Relaxed structures from a DFT study of Hf on Si's site near the interface of HfO2 on Si(001)

They can include metastable forms and reference structures, such as a clean host or a free molecule. Learned potentials proposed many of the starting structures, and made any amorphous part.

A periodic cell (H4Hf40O90Si103), relaxed in r2SCAN:
237
Lattice="10.8885 0 0 0 10.8885 0 -0.3885 -0.5417 31.6355" pbc="T T T"
O 1.318 9.247 0.137
O 1.126 4.143 0.188
Si 5.255 10.64 0.226
Si 2.31 3.006 0.492
Si 0.076 10.293 0.451
Si 7.448 3.105 0.691
Si 2.411 8.159 0.675
Si 5.894 4.967 0.839
Si 0.045 5.22 0.78
Si 1.193 1.203 1.637
Si 9.28 9.038 1.564
Si 6.562 1.18 1.698
Si 3.967 4 1.826
Si 3.956 9.453 1.83
Si 9.313 3.966 1.924
Si 6.868 6.706 2.014
Si 1.252 6.707 2.067
Si 8.071 10.639 2.932
Si 10.75 2.516 3.118
Si 2.567 10.832 3.146
Si 5.27 2.545 3.173
Si 5.346 8.064 3.168
Si 10.682 8.1 3.231
Si 2.674 5.329 3.278
Si 8.086 5.325 3.4
Si 9.351 1.145 4.432
Si 1.229 3.925 4.514
Si 1.217 9.44 4.533
Si 6.715 9.442 4.481
Si 3.919 1.242 4.57
Si 6.654 3.901 4.581
Si 4.001 6.726 4.587
Si 9.465 6.705 4.668
Si 8.045 2.527 5.874
Si 2.574 2.607 5.924
Si -0.07 5.303 5.941
Si 5.325 5.318 5.932
Si 2.589 8.074 5.901
Si 8.032 8.082 5.912
Si 5.337 10.768 5.876
Si 10.729 10.775 5.885
Si 9.403 3.935 7.232
Si 3.965 9.42 7.248
Si 6.677 1.225 7.283
Si 1.196 1.251 7.259
Si 3.937 3.978 7.294
Si 1.264 6.692 7.299
Si 6.685 6.708 7.267
Si 9.389 9.425 7.289
Si 2.589 -0.105 8.589
Si 5.317 2.608 8.637
Si 10.753 2.619 8.632
Si 8.061 5.334 8.585
Si 5.306 8.055 8.624
Si 10.756 8.055 8.638
Si 8.03 -0.118 8.67
Si 2.605 5.341 8.684
Si 3.918 1.248 9.985
Si 9.399 1.276 10.002
Si 1.213 3.973 10.024
Si 6.695 4.01 9.96
Si 3.979 6.709 10.029
Si 9.395 6.677 9.996
Si 1.25 9.431 9.972
Si 6.641 9.408 10.015
Si -0.092 -0.076 11.329
Si 8.054 2.683 11.334
Si 7.988 8.009 11.348
Si 5.262 -0.103 11.363
Si 2.579 2.607 11.381
Si -0.131 5.346 11.394
Si 5.346 5.331 11.37
Si 2.601 8.087 11.355
Si 6.611 1.366 12.617
Si 9.387 9.428 12.576
Si 3.966 3.972 12.717
Si 1.272 6.715 12.718
Si 1.227 1.264 12.786
Si 9.395 4.003 12.786
Si 6.662 6.664 12.803
Si 3.917 9.428 12.781
Si 8.017 -0.019 13.799
Si -0.166 8.097 13.959
Si 5.305 2.644 14.129
Si 2.673 5.358 14.089
Si 5.257 8.029 14.134
Si 2.579 -0.083 14.188
Si -0.095 2.674 14.16
Si 8.03 5.314 14.211
Si 6.71 9.543 15.158
Si 9.263 1.271 15.288
Si 9.497 6.724 15.418
Si 1.15 9.379 15.431
Si 1.331 4.049 15.518
Si 3.988 1.263 15.565
Si 6.618 3.978 15.616
Si 3.95 6.677 15.63
Si 8.15 8.309 16.447
Si 10.365 10.579 16.559
Si 5.576 -0.054 16.748
Si 0.363 5.829 16.728
Si 2.014 7.577 16.657
Si 7.709 2.244 16.783
Si 2.933 2.928 16.889
Si 5.156 5.168 17.113
O 9.219 9.459 17.215
O 6.67 1.053 17.341
O 7.027 7.623 17.366
O 4.04 3.989 17.573
O 10.611 0.433 18.019
H 8.423 2.786 17.966
O 5.013 9.86 17.974
H 2.203 8.009 18.061
O 2.342 2.295 18.275
O -0.001 5.412 18.252
O 5.721 5.745 18.549
Hf 5.956 8.002 19.017
Hf 9.24 10.249 19.293
O 7.694 9.03 19.413
Hf 1 1.426 19.471
O 3.888 7.88 19.607
O 1.665 10.316 19.554
Hf 3.663 10.004 19.706
O 10.589 2.872 19.817
O 8.111 0.932 19.862
O 4.357 1.06 19.93
O 8.582 6.182 19.862
O 5.983 3.051 20.012
Hf 10.121 4.891 19.997
Hf 3.985 3.167 20.299
O 10.095 8.775 20.34
O 2.512 4.572 20.545
Hf 6.817 4.966 20.45
O 5.462 9.698 20.629
Hf 6.279 0.82 20.74
O 8.506 3.813 20.685
O 6.5 7.135 20.729
O 10.489 0.41 20.772
O 2.124 2.017 21.101
O 4.827 5.063 21.137
Hf 8.354 7.868 21.14
Hf 3.333 6.628 21.174
Hf 9.208 2.032 21.391
Hf 0.855 9.633 21.495
O 0.357 5.351 21.569
O 1.53 7.694 21.623
O 2.943 10.098 21.638
O 7.562 10.024 21.882
O 7.262 1.948 22.15
O 4.183 2.846 22.347
Hf 1.634 3.879 22.317
O 9.155 6.445 22.427
O 4.416 7.666 22.363
O 6.908 4.998 22.521
O 5.192 0.444 22.617
O -0.233 2.906 22.56
Hf 3.141 0.905 22.766
Hf 5.65 9.144 22.778
O 10.222 8.838 22.923
O 3.065 5.417 23.017
Hf 0.176 6.842 23.044
O 1.078 -0.11 23.23
O 7.406 8.051 23.206
O 9.291 0.821 23.307
Hf 5.057 4.567 23.305
O 2.022 2.357 23.726
Hf 8.605 9.86 23.677
Hf 6.558 1.488 23.972
Hf 7.833 6.12 23.999
Hf 0.188 1.587 24.113
O 0.85 5.106 24.116
O 1.669 7.752 24.391
O 6.609 10.39 24.433
O 3.253 -0.252 24.453
O 5.717 6.066 24.54
O 6.282 3.367 24.567
O 4.908 8.643 24.774
O 9.939 6.774 24.867
O 8.635 4.523 25.043
Hf 2.619 6.009 25.041
O 3.763 4.26 25.219
Hf 1.591 9.633 25.262
O 4.936 1.452 25.444
O 7.922 1.453 25.578
O 0.102 2.949 25.642
O 8.804 9.705 25.664
O 0.693 0.499 25.794
Hf 10.5 4.943 25.835
O 7.627 7.11 25.854
Hf 4.702 10.355 25.879
Hf 5.653 7.349 26.135
Hf 7.659 3.266 26.361
Hf 4.334 2.989 26.585
O 1.423 5.725 26.636
O 3.66 6.876 26.559
Hf 9.377 7.904 26.561
O 0.298 8.826 26.7
O 2.971 9.616 26.761
O 5.989 4.227 27.023
O 6.139 9.3 27.053
Hf 7.927 -0.069 27.265
Hf 0.377 1.877 27.396
O 2.457 2.819 27.423
O 9.389 3.621 27.401
O 9.864 6.142 27.543
O 6.948 1.807 27.839
O 4.406 0.515 27.871
O 9.705 0.643 27.867
O 6 6.797 28.14
O 8.864 9.067 28.156
Hf 2.427 6.863 28.264
O 1.331 0.352 28.528
Hf -0.168 9.829 28.725
Hf 3.027 10.079 28.803
O 4.708 3.086 28.884
Hf 5.779 4.99 28.928
O 3.668 5.397 28.931
O 0.367 3.153 29.01
Hf 9.983 4.797 29.029
O 4.077 8.386 28.992
O 1.512 8.618 29.005
O 6.864 -0.331 29.149
Hf 2.36 3.765 29.217
O 1.145 5.528 29.245
Hf 5.609 1.257 29.254
Hf 6.185 8.602 29.25
O 7.853 4.859 29.482
O 7.649 7.554 30.111
O 4.231 0.014 30.491
O 2.617 2.417 30.649
O 10.179 10.202 30.569
H 7.269 2.303 30.819
O 5.74 5.186 30.971
O 9.803 5.393 31.091
H 2.656 6.933 31.142
Hf 7.816 6.107 31.248
O 5.745 8.934 31.19

A periodic cell (H4Hf40O90Si103, charge +2), relaxed in HSE06:
237
Lattice="10.8885 0 0 0 10.8885 0 -0.3885 -0.5417 31.6355" pbc="T T T"
O 1.123 4.141 0.247
O 1.247 9.234 0.221
Si 5.28 10.668 0.192
Si 0.055 10.327 0.414
Si 2.35 3.065 0.522
Si 2.397 8.184 0.716
Si 7.489 3.166 0.785
Si 0.039 5.226 0.784
Si 5.979 5.074 0.877
Si 1.193 1.238 1.677
Si 6.507 1.25 1.722
Si 3.965 9.503 1.813
Si 3.992 4.101 1.905
Si 9.276 9.257 1.883
Si 9.332 4.014 1.994
Si 1.227 6.728 2.08
Si 7.06 6.934 2.067
Si 7.95 10.795 3.088
Si 2.572 -0.031 3.155
Si 5.246 2.599 3.218
Si 10.763 2.556 3.164
Si 5.361 8.145 3.174
Si 2.654 5.39 3.332
Si 10.677 8.062 3.336
Si 8.103 5.39 3.442
Si 9.367 1.229 4.512
Si 3.893 1.286 4.601
Si 1.232 3.961 4.561
Si 6.631 3.966 4.599
Si 4.017 6.783 4.602
Si 1.219 9.497 4.561
Si 6.665 9.493 4.576
Si 9.438 6.726 4.782
Si 5.295 -0.06 5.935
Si 10.718 -0.081 5.926
Si 8.029 2.605 5.91
Si 2.591 8.116 5.917
Si 2.564 2.644 5.965
Si -0.064 5.326 6
Si 5.313 5.37 5.961
Si 8.009 8.135 5.976
Si 1.186 1.287 7.292
Si 6.665 1.283 7.307
Si 3.932 4.018 7.319
Si 9.395 3.976 7.279
Si 1.272 6.733 7.323
Si 6.666 6.747 7.306
Si 3.937 9.466 7.287
Si 9.382 9.467 7.331
Si 2.568 -0.068 8.623
Si 8.048 5.375 8.615
Si 5.283 8.092 8.648
Si 8.018 -0.069 8.688
Si 10.738 2.646 8.66
Si 5.307 2.652 8.662
Si 2.601 5.377 8.706
Si 10.754 8.088 8.658
Si 3.91 1.284 10
Si 9.388 1.308 10.026
Si 1.205 4.004 10.034
Si 6.687 4.044 9.98
Si 3.969 6.74 10.05
Si 9.393 6.71 10.011
Si 6.627 9.449 10.021
Si 1.238 9.462 9.995
Si -0.106 -0.049 11.342
Si 8.045 2.715 11.347
Si 7.975 8.041 11.345
Si 5.25 -0.072 11.371
Si 2.568 2.636 11.386
Si -0.138 5.372 11.401
Si 5.337 5.36 11.381
Si 2.59 8.115 11.367
Si 6.602 1.393 12.616
Si 9.374 9.451 12.575
Si 3.958 3.995 12.714
Si 1.266 6.735 12.72
Si 1.218 1.29 12.787
Si 9.39 4.028 12.789
Si 6.657 6.692 12.801
Si 3.909 9.453 12.782
Si 8.007 0.005 13.79
Si 10.711 8.113 13.945
Si 5.293 2.663 14.12
Si 2.667 5.376 14.082
Si 5.248 8.05 14.126
Si 2.569 -0.061 14.18
Si -0.102 2.695 14.156
Si 8.023 5.338 14.201
Si 6.703 9.562 15.142
Si 9.256 1.288 15.275
Si 9.493 6.74 15.402
Si 1.142 9.39 15.407
Si 3.982 1.278 15.549
Si 1.329 4.064 15.505
Si 6.612 3.994 15.593
Si 3.945 6.69 15.612
Si 8.146 8.325 16.422
Si 10.358 10.587 16.535
Si 2.007 7.588 16.627
Si 5.568 -0.04 16.73
Si 0.359 5.841 16.704
Si 7.698 2.257 16.758
Si 2.934 2.942 16.873
Si 5.156 5.178 17.087
O 9.213 9.472 17.19
O 6.657 1.073 17.308
O 7.021 7.645 17.337
O 4.041 4.004 17.541
H 8.408 2.797 17.942
O 10.621 0.426 17.997
H 2.205 8.024 18.028
O 5.013 9.876 17.958
O -0.005 5.412 18.222
O 2.362 2.301 18.263
O 5.732 5.745 18.519
Hf 5.967 7.997 18.999
Hf 9.255 10.233 19.269
Hf 1.013 1.412 19.442
O 7.714 9.006 19.406
O 1.675 10.309 19.531
O 3.897 7.874 19.582
Hf 3.671 9.99 19.686
O 10.605 2.857 19.804
O 8.593 6.161 19.849
O 8.12 0.903 19.851
O 4.361 1.046 19.938
O 5.986 3.035 19.995
Hf 10.132 4.871 19.962
Hf 3.994 3.15 20.275
O 10.107 8.762 20.318
Hf 6.825 4.948 20.422
O 2.527 4.559 20.534
O 8.516 3.794 20.646
O 5.474 9.684 20.604
O 10.504 0.396 20.746
Hf 6.284 0.805 20.723
O 6.513 7.115 20.706
O 2.138 2.006 21.081
O 4.84 5.045 21.118
Hf 3.345 6.611 21.142
Hf 8.37 7.837 21.105
Hf 9.216 2.017 21.356
O 0.363 5.323 21.547
Hf 0.861 9.614 21.463
O 1.536 7.673 21.604
O 2.942 10.085 21.615
O 7.557 10.001 21.882
O 7.272 1.928 22.129
O 4.198 2.825 22.328
Hf 1.64 3.854 22.287
O 4.421 7.65 22.336
O 9.165 6.422 22.411
O -0.224 2.877 22.542
O 6.919 4.967 22.501
O 5.205 0.416 22.605
Hf 3.155 0.886 22.733
Hf 5.666 9.114 22.74
O 10.229 8.81 22.896
O 3.083 5.405 22.987
Hf 0.181 6.823 23.008
O 1.086 -0.149 23.223
O 7.419 8.022 23.192
O 9.293 0.791 23.29
Hf 5.066 4.542 23.265
Hf 8.615 9.825 23.649
O 2.031 2.325 23.695
Hf 6.577 1.452 23.942
Hf 7.839 6.091 23.968
Hf 0.198 1.554 24.071
O 0.878 5.092 24.093
O 3.26 -0.293 24.434
O 1.671 7.734 24.38
O 6.614 10.363 24.431
O 5.731 6.03 24.524
O 6.291 3.325 24.571
O 9.953 6.74 24.847
O 4.929 8.596 24.758
O 8.648 4.496 25.038
Hf 2.639 6.002 24.987
O 3.764 4.238 25.164
Hf 1.606 9.616 25.226
O 4.94 1.408 25.398
O 7.936 1.421 25.568
O 0.116 2.912 25.606
O 8.819 9.653 25.646
O 0.698 0.467 25.773
Hf 10.521 4.906 25.783
O 7.641 7.058 25.844
Hf 4.727 10.309 25.832
Hf 5.675 7.315 26.114
Hf 7.669 3.233 26.329
Hf 4.329 2.955 26.492
O 3.684 6.826 26.545
Hf 9.385 7.856 26.532
O 1.441 5.715 26.601
O 0.304 8.8 26.719
O 2.99 9.56 26.736
O 5.973 4.186 26.997
O 6.165 9.261 27.04
Hf 7.94 -0.114 27.224
Hf 0.38 1.831 27.349
O 2.465 2.77 27.368
O 9.433 3.554 27.382
O 9.891 6.082 27.515
O 4.421 0.469 27.823
O 9.725 0.578 27.842
O 6.964 1.785 27.816
O 6.038 6.766 28.148
O 8.863 9.008 28.145
Hf 2.394 6.815 28.188
O 1.341 0.301 28.515
Hf -0.149 9.779 28.67
Hf 3.051 10.03 28.75
O 4.667 3.046 28.847
Hf 5.701 4.948 28.852
O 3.655 5.377 28.901
O 0.412 3.086 29.001
Hf 10.048 4.724 28.972
O 4.163 8.404 29.015
O 1.551 8.567 28.999
O 6.877 -0.354 29.123
Hf 5.609 1.218 29.177
Hf 2.395 3.705 29.161
O 1.158 5.46 29.2
Hf 6.236 8.577 29.246
O 7.829 4.776 29.403
O 7.673 7.479 30.219
O 4.257 0.035 30.48
O 10.148 10.158 30.547
O 2.665 2.478 30.702
H 7.309 2.405 30.921
O 5.735 5.117 30.936
O 9.797 5.329 31.059
Hf 7.781 5.871 31.087
H 2.605 6.943 31.18
O 5.818 8.984 31.203

A periodic cell (H4Hf40O90Si103, charge +1, net moment 1 μB), relaxed in HSE06:
237
Lattice="10.8885 0 0 0 10.8885 0 -0.3885 -0.5417 31.6355" pbc="T T T"
O 1.113 4.145 0.233
O 1.292 9.265 0.189
Si 5.265 10.655 0.215
Si 0.106 10.368 0.436
Si 2.33 3.053 0.523
Si 2.399 8.184 0.71
Si 7.455 3.133 0.759
Si 0.028 5.222 0.791
Si 5.919 5.006 0.876
Si 1.214 1.244 1.675
Si 6.516 1.221 1.732
Si 9.347 9.299 1.795
Si 3.964 9.481 1.833
Si 3.969 4.059 1.881
Si 9.312 3.99 1.973
Si 6.954 6.79 2.018
Si 1.224 6.729 2.075
Si 8.001 10.774 3.06
Si 2.576 -0.038 3.164
Si 10.756 2.547 3.152
Si 5.244 2.58 3.212
Si 5.366 8.1 3.165
Si 2.655 5.377 3.312
Si 10.682 8.093 3.304
Si 8.077 5.352 3.429
Si 9.358 1.221 4.505
Si 1.226 3.956 4.545
Si 6.687 9.469 4.534
Si 3.903 1.269 4.604
Si 6.637 3.935 4.606
Si 4.01 6.768 4.596
Si 1.224 9.476 4.562
Si 9.436 6.72 4.723
Si 5.315 -0.088 5.914
Si 10.722 -0.089 5.915
Si 8.031 2.585 5.92
Si 2.595 8.103 5.919
Si 2.562 2.634 5.953
Si -0.074 5.327 5.973
Si 5.31 5.35 5.951
Si 8.016 8.114 5.952
Si 1.187 1.277 7.284
Si 6.668 1.256 7.306
Si 3.929 4.004 7.313
Si 9.395 3.973 7.269
Si 1.265 6.719 7.314
Si 6.669 6.733 7.291
Si 3.951 9.45 7.278
Si 9.382 9.451 7.315
Si 2.576 -0.079 8.611
Si 8.049 5.366 8.608
Si 5.291 8.079 8.643
Si 8.021 -0.091 8.686
Si 5.307 2.635 8.653
Si 10.741 2.641 8.652
Si 2.597 5.364 8.699
Si 10.752 8.077 8.651
Si 3.911 1.271 9.996
Si 9.39 1.297 10.017
Si 1.205 3.993 10.033
Si 6.687 4.032 9.971
Si 3.969 6.729 10.042
Si 9.39 6.702 10.008
Si 6.631 9.431 10.024
Si 1.241 9.452 9.985
Si -0.103 -0.059 11.335
Si 8.045 2.703 11.34
Si 5.252 -0.085 11.368
Si 2.569 2.624 11.384
Si 5.337 5.348 11.375
Si -0.14 5.363 11.399
Si 7.978 8.03 11.35
Si 2.591 8.105 11.36
Si 6.604 1.383 12.615
Si 9.377 9.444 12.575
Si 3.958 3.986 12.712
Si 1.266 6.728 12.716
Si 1.219 1.279 12.786
Si 9.388 4.018 12.786
Si 6.656 6.68 12.801
Si 3.908 9.443 12.78
Si 8.008 -0.004 13.792
Si 10.713 8.107 13.948
Si 5.295 2.656 14.119
Si 2.666 5.369 14.079
Si 5.247 8.04 14.126
Si 2.57 -0.071 14.18
Si -0.103 2.686 14.154
Si 8.022 5.328 14.203
Si 6.702 9.553 15.145
Si 9.257 1.28 15.277
Si 9.492 6.734 15.404
Si 1.142 9.383 15.413
Si 3.982 1.272 15.548
Si 1.326 4.058 15.503
Si 6.609 3.988 15.597
Si 3.943 6.681 15.612
Si 8.145 8.32 16.428
Si 10.358 10.581 16.544
Si 2.007 7.579 16.631
Si 5.567 -0.046 16.733
Si 0.356 5.834 16.708
Si 7.697 2.251 16.758
Si 2.929 2.935 16.869
Si 5.15 5.171 17.093
O 9.212 9.467 17.199
O 6.658 1.066 17.311
O 7.023 7.641 17.349
O 4.034 3.995 17.543
H 8.405 2.79 17.944
O 10.617 0.421 18.006
H 2.208 8.01 18.033
O 5.011 9.874 17.965
O 2.341 2.289 18.249
O -0.011 5.409 18.227
O 5.722 5.744 18.526
Hf 5.963 7.997 19.006
Hf 9.25 10.236 19.279
O 7.708 9.01 19.413
Hf 1.011 1.415 19.451
O 1.674 10.312 19.543
O 3.894 7.879 19.594
Hf 3.671 9.997 19.698
O 10.601 2.86 19.811
O 8.117 0.907 19.86
O 4.364 1.052 19.944
O 8.591 6.165 19.862
O 5.987 3.041 20.011
Hf 10.129 4.875 19.973
Hf 3.997 3.157 20.303
O 10.101 8.768 20.333
Hf 6.824 4.952 20.44
O 2.526 4.565 20.546
O 5.472 9.688 20.616
Hf 6.284 0.804 20.738
O 8.515 3.798 20.661
O 6.509 7.117 20.711
O 10.5 0.4 20.753
O 2.138 2.014 21.087
O 4.837 5.05 21.134
Hf 8.361 7.845 21.12
Hf 3.343 6.618 21.16
Hf 9.215 2.019 21.37
Hf 0.859 9.62 21.478
O 0.359 5.333 21.555
O 1.534 7.68 21.616
O 2.942 10.09 21.626
O 7.556 10.007 21.889
O 7.273 1.927 22.144
O 4.198 2.831 22.346
Hf 1.635 3.866 22.302
O 9.163 6.435 22.424
O 4.423 7.656 22.35
O -0.227 2.886 22.549
O 6.917 4.979 22.514
O 5.198 0.424 22.615
Hf 3.147 0.889 22.75
Hf 5.66 9.125 22.763
O 10.231 8.822 22.914
O 3.077 5.41 23.003
Hf 0.179 6.831 23.026
O 1.089 -0.131 23.224
O 7.415 8.032 23.198
O 9.3 0.797 23.298
Hf 5.066 4.553 23.29
O 2.027 2.338 23.705
Hf 8.61 9.836 23.664
Hf 6.564 1.464 23.959
Hf 7.84 6.102 23.987
Hf 0.196 1.565 24.087
O 0.867 5.097 24.104
O 3.26 -0.279 24.446
O 1.669 7.739 24.388
O 6.613 10.371 24.432
O 5.733 6.042 24.537
O 6.287 3.338 24.572
O 4.925 8.611 24.771
O 9.948 6.748 24.86
O 8.641 4.504 25.047
Hf 2.629 6.002 25.012
O 3.765 4.247 25.189
Hf 1.602 9.62 25.245
O 4.94 1.42 25.426
O 7.926 1.429 25.575
O 0.109 2.923 25.622
O 8.811 9.669 25.659
O 0.697 0.478 25.778
Hf 10.511 4.916 25.807
O 7.638 7.079 25.852
Hf 4.717 10.321 25.857
Hf 5.67 7.325 26.131
Hf 7.666 3.24 26.347
Hf 4.327 2.965 26.531
Hf 9.387 7.873 26.548
O 1.434 5.719 26.618
O 3.674 6.843 26.552
O 0.302 8.812 26.711
O 2.983 9.58 26.748
O 5.978 4.189 27.011
O 6.155 9.268 27.05
Hf 7.938 -0.103 27.248
Hf 0.385 1.843 27.365
O 2.458 2.783 27.39
O 9.417 3.582 27.389
O 9.881 6.101 27.53
O 4.422 0.473 27.849
O 6.966 1.785 27.834
O 9.722 0.598 27.852
Hf 2.41 6.831 28.221
O 6.022 6.769 28.152
O 8.871 9.027 28.157
O 1.342 0.316 28.516
Hf -0.153 9.8 28.702
Hf 3.045 10.044 28.776
O 4.677 3.048 28.854
Hf 5.722 4.95 28.884
O 3.656 5.375 28.912
O 0.392 3.109 29.002
Hf 10.022 4.747 28.997
O 4.123 8.385 29.002
O 1.536 8.584 29
O 6.871 -0.356 29.135
Hf 5.614 1.225 29.213
Hf 2.376 3.723 29.186
O 1.151 5.481 29.219
Hf 6.213 8.576 29.259
O 7.827 4.787 29.431
O 7.655 7.494 30.197
O 4.246 0.025 30.489
O 10.186 10.208 30.561
O 2.637 2.463 30.692
H 7.271 2.34 30.892
O 5.73 5.11 30.948
O 9.787 5.347 31.072
Hf 7.775 5.924 31.141
H 2.621 6.947 31.177
O 5.778 8.965 31.197

A periodic cell (H4Hf40O90Si103), relaxed in HSE06:
237
Lattice="10.8885 0 0 0 10.8885 0 -0.3885 -0.5417 31.6355" pbc="T T T"
O 1.105 4.135 0.218
O 1.326 9.254 0.163
Si 5.259 10.644 0.234
Si 2.3 3.013 0.511
Si 0.083 10.297 0.464
Si 7.444 3.107 0.732
Si 2.409 8.163 0.706
Si 0.035 5.222 0.799
Si 5.893 4.961 0.866
Si 9.284 9.037 1.571
Si 1.191 1.206 1.655
Si 6.558 1.175 1.721
Si 3.96 3.998 1.845
Si 3.959 9.46 1.845
Si 9.307 3.971 1.951
Si 6.862 6.7 2.034
Si 1.245 6.708 2.087
Si 8.072 10.634 2.943
Si 10.746 2.517 3.133
Si 2.566 -0.054 3.159
Si 5.264 2.542 3.185
Si 5.345 8.066 3.181
Si 10.676 8.101 3.245
Si 2.67 5.33 3.292
Si 8.079 5.326 3.422
Si 9.347 1.143 4.44
Si 1.225 3.925 4.524
Si 1.215 9.439 4.54
Si 6.715 9.441 4.49
Si 3.915 1.242 4.584
Si 6.647 3.897 4.59
Si 3.998 6.727 4.596
Si 9.46 6.706 4.681
Si 8.039 2.522 5.879
Si 2.568 2.607 5.932
Si -0.074 5.302 5.947
Si 5.319 5.315 5.937
Si 2.584 8.072 5.905
Si 8.027 8.081 5.921
Si 5.334 10.766 5.881
Si 10.725 10.774 5.89
Si 9.397 3.932 7.231
Si 3.961 9.416 7.248
Si 1.191 1.248 7.261
Si 6.672 1.221 7.286
Si 3.932 3.976 7.297
Si 1.259 6.689 7.302
Si 6.679 6.705 7.268
Si 9.385 9.424 7.292
Si 2.584 -0.109 8.585
Si 5.311 2.605 8.634
Si 10.746 2.616 8.629
Si 8.055 5.33 8.581
Si 5.299 8.051 8.621
Si 10.75 8.051 8.636
Si 8.025 -0.121 8.669
Si 2.599 5.338 8.683
Si 3.913 1.243 9.978
Si 9.393 1.273 9.997
Si 1.206 3.969 10.018
Si 6.689 4.006 9.953
Si 3.973 6.706 10.024
Si 9.389 6.672 9.989
Si 1.244 9.428 9.965
Si 6.634 9.404 10.009
Si -0.099 -0.081 11.319
Si 8.048 2.68 11.324
Si 7.981 8.003 11.336
Si 2.594 8.084 11.344
Si 5.255 -0.108 11.354
Si 2.572 2.6 11.367
Si -0.138 5.341 11.384
Si 5.34 5.326 11.36
Si 6.606 1.361 12.602
Si 9.379 9.421 12.561
Si 3.958 3.964 12.697
Si 1.265 6.711 12.703
Si 1.22 1.258 12.772
Si 9.387 3.999 12.774
Si 6.656 6.66 12.789
Si 3.909 9.423 12.768
Si 8.009 -0.026 13.782
Si 10.715 8.092 13.94
Si 5.298 2.639 14.107
Si -0.102 2.668 14.141
Si 2.664 5.351 14.064
Si 5.25 8.022 14.116
Si 2.571 -0.09 14.171
Si 8.023 5.312 14.194
Si 6.7 9.538 15.142
Si 9.259 1.262 15.267
Si 9.489 6.723 15.398
Si 1.14 9.371 15.41
Si 3.983 1.259 15.538
Si 1.322 4.046 15.49
Si 6.606 3.976 15.59
Si 3.94 6.664 15.598
Si 8.146 8.311 16.431
Si 10.358 10.572 16.548
Si 2.007 7.562 16.623
Si 5.566 -0.055 16.729
Si 7.699 2.24 16.744
Si 0.352 5.821 16.703
Si 2.923 2.922 16.855
Si 5.143 5.161 17.09
O 9.212 9.458 17.202
O 6.662 1.054 17.301
O 7.026 7.637 17.358
O 4.026 3.984 17.531
H 8.411 2.777 17.929
O 10.612 0.418 18.008
H 2.218 7.987 18.025
O 5.008 9.874 17.967
O 2.316 2.273 18.221
O -0.017 5.404 18.224
O 5.706 5.743 18.522
Hf 5.955 8.002 19.007
Hf 9.243 10.247 19.286
O 7.698 9.023 19.416
Hf 1.009 1.425 19.458
O 3.889 7.892 19.605
O 1.673 10.323 19.554
Hf 3.672 10.013 19.712
O 10.597 2.87 19.817
O 8.114 0.923 19.866
O 4.368 1.067 19.949
O 8.591 6.176 19.873
O 5.989 3.057 20.03
Hf 10.127 4.886 19.981
Hf 4.002 3.173 20.338
O 10.09 8.783 20.347
Hf 6.824 4.963 20.459
O 2.525 4.58 20.559
O 5.468 9.7 20.629
O 8.517 3.811 20.677
O 6.503 7.122 20.706
O 10.496 0.411 20.756
Hf 6.287 0.81 20.756
O 2.138 2.032 21.09
Hf 8.349 7.862 21.13
O 4.834 5.065 21.15
Hf 3.341 6.636 21.179
Hf 9.216 2.029 21.385
Hf 0.855 9.638 21.493
O 0.353 5.354 21.561
O 1.532 7.698 21.626
O 2.94 10.106 21.637
O 7.553 10.033 21.891
O 7.275 1.936 22.163
Hf 1.627 3.89 22.317
O 4.196 2.848 22.368
O 9.159 6.463 22.434
O 4.425 7.672 22.363
O 6.914 5.003 22.527
O 5.189 0.444 22.624
O -0.23 2.906 22.558
Hf 3.135 0.906 22.767
Hf 5.651 9.152 22.789
O 10.235 8.848 22.931
O 3.07 5.426 23.022
Hf 0.177 6.85 23.044
O 1.093 -0.098 23.226
O 7.409 8.057 23.196
O 9.316 0.813 23.3
Hf 5.063 4.579 23.317
O 2.02 2.365 23.716
Hf 8.607 9.864 23.673
Hf 6.545 1.492 23.979
Hf 7.841 6.128 24.003
Hf 0.193 1.594 24.112
O 0.852 5.114 24.117
O 1.668 7.755 24.397
O 6.615 10.396 24.431
O 3.263 -0.248 24.458
O 5.734 6.071 24.547
O 6.278 3.37 24.58
O 4.92 8.647 24.784
O 9.941 6.772 24.871
O 8.638 4.527 25.043
Hf 2.614 6.011 25.043
O 3.773 4.274 25.222
Hf 1.601 9.637 25.263
O 4.94 1.454 25.464
O 7.921 1.457 25.572
O 0.097 2.947 25.654
O 8.807 9.708 25.662
O 0.712 0.507 25.787
Hf 10.497 4.945 25.843
O 7.635 7.12 25.854
Hf 4.707 10.355 25.888
Hf 5.662 7.35 26.145
Hf 7.665 3.269 26.36
Hf 4.345 3.004 26.587
O 1.427 5.725 26.639
O 3.661 6.879 26.556
Hf 9.387 7.912 26.557
O 0.301 8.843 26.698
O 2.977 9.622 26.763
O 6 4.224 27.041
O 6.142 9.295 27.058
Hf 7.944 -0.066 27.267
Hf 0.409 1.866 27.394
O 2.473 2.818 27.432
O 9.378 3.659 27.401
O 9.879 6.156 27.548
O 6.964 1.8 27.841
O 4.421 0.498 27.882
O 9.726 0.644 27.865
O 6 6.793 28.148
O 8.88 9.074 28.154
Hf 2.438 6.86 28.265
O 1.344 0.347 28.533
Hf -0.158 9.831 28.731
Hf 3.036 10.073 28.807
O 4.728 3.078 28.891
Hf 5.787 4.986 28.947
O 3.674 5.388 28.93
O 0.37 3.165 28.99
Hf 9.984 4.808 29.033
O 4.079 8.382 28.995
O 1.521 8.616 28.998
O 6.876 -0.336 29.146
Hf 2.358 3.77 29.224
Hf 5.624 1.249 29.252
O 1.157 5.529 29.252
Hf 6.186 8.602 29.258
O 7.86 4.869 29.5
O 7.638 7.551 30.123
O 4.242 0.019 30.499
O 10.2 10.202 30.579
O 2.605 2.441 30.671
H 7.268 2.31 30.86
O 5.752 5.168 30.993
O 9.802 5.389 31.105
H 2.651 6.931 31.178
O 5.743 8.943 31.194
Hf 7.818 6.112 31.265
